* Ti2GeO6 (C2): PBE+U (remark: doubtful) mh* (harmonic average over directions) 2.886 m_e
* SnGe₃Te₄ (Cm): MS2 mh* (harmonic average over directions) 0.194 m_e
* 2H-YCuO2 (P63/mmc), at 12 GPa: DFT (PBE) (remark: doubtful) mh* (harmonic average over directions) 6.789 m_e
* B₃As₃N₈ (Pm): DFT-LDA (remark: doubtful) mh* (harmonic average over directions) 1.390 m_e
* Cs₂TiBr₃I₃ (R3m): WC mh* (harmonic average over directions) 0.747 m_e
* Sc₂HfO₅ (Cmc2₁), uniaxial strain ∥ [100]: -3.6%: r2SCAN meta-GGA (remark: doubtful) mh* (harmonic average over directions) 1.242 m_e
* PdZnP₄ (Pc), uniaxial strain ∥ [001]: -2%: DFT (PBEsol) mh* (harmonic average over directions) 0.565 m_e, strain energy 2.965 meV/atom, uniaxial stress (tension positive) -2.758 GPa
* NbMo₂ReS₈ (Imm2): GFN1-xTB (tight binding) mh* (harmonic average over directions) 3.158 m_e
* mercuric chloride (HgCl₂), 2D sheet: DFT (PBEsol) mh* (harmonic average over directions) 1.334 m_e
* PbCdSe₂ (P3m1): DFT (PBEsol) mh* (harmonic average over directions) 0.605 m_e
* SiGe₅N₈ (Pm), (001) in-plane biaxial strain of +2.4%: DFT-LDA mh* (harmonic average over directions) 1.281 m_e
* Cu₄In₃AlO₈ (P2/m): WC (remark: doubtful) mh* (harmonic average over directions) 1.506 m_e
* In₃GaAlP₅ (Imm2), sheared by +1.8% between the [100] and [010] axes: LAK mh* (harmonic average over directions) 0.291 m_e
* GeSi2N4 (Cc), -1% biaxial strain in the (001) plane: DFT (PBEsol) (remark: doubtful) mh* (harmonic average over directions) 1.305 m_e
* InAlPAs (R3m), -1.5% (0001) biaxial strain, out-of-plane dimension fixed: r2SCAN meta-GGA mh* (harmonic average over directions) 0.220 m_e
* ScAlN₂ (R3̄m): DFT (PBEsol) mh* (harmonic average over directions) 0.471 m_e